Simulation summary

A Hf atom (bonded to 5 O at 2.05 to 2.23 Å and 1 Si at 2.75 Å; 2.0 Å from the defect's centre; 1.2 Å into the monoclinic HfO2 from the interface) at an O vacancy (charge -1; spin moment 1 μB; 0.5 Å into the monoclinic HfO2 from the interface) in a stack of m-phase HfO2(001) on an amorphous SiO2 layer was studied in PBEsol ΔSCF on HSE06 geometries (remark: atoms' shifts narrowly missed their lab check; one small model of the interface; the mean of any spin-split line; the frozen core made Hf's shifts 21% too large in test molecules), where its Hf 4f XPS peak shift on the binding-energy scale, measured from the mean position inside the defect-free monoclinic-phase HfO2 equals -1.19 eV.